Calculated properties

Within vdW-DF-C09, Pb on the In site in SrInB2O6 [No. 148] (1 in every 4 substituted) (remark: doubtful: it includes the strain energy of another functional's geometry) is found to have a substitution energy of 0.8 eV.
Within r²SCAN, Ti on the Zr site (11-fold site) in Hf2Zr7 [No. 189] (1 in every 21 substituted) is found to have a substitution energy of 0.1 eV.
Ge substituting for As (site 3 of 4) in In3GaP2As2 [R3m] (1 in 12) was studied in PET-OMat-S (machine-learned potential), where its substitution energy equals 1.1 eV.
Within GGA-PBEsol, Zr on the Ti site in HfTi2B4 [No. 71] (1 in every 10 substituted) is found to have a substitution energy of 0.6 eV.
Within MS-B86bl, Zr substituting for Sc in ScIn [P4/mmm] (1 in 16) (remark: doubtful: it includes the strain energy of another functional's geometry) is found to have a substitution energy of 0.3 eV.
Within r²SCAN, Al on the Pb site in pyrite-type PbO2 (1 in every 16 substituted) is found to have a substitution energy of -3.4 eV.
Within GGA-PBEsol, Co on the Fe site in D019 Fe3Ga [No. 194] (1 in every 18 substituted) is found to have a substitution energy of -0.1 eV.
Cr on the Ta site in rock salt TaC (1 in every 16 substituted) was studied in r²SCAN, where its substitution energy equals 1.6 eV.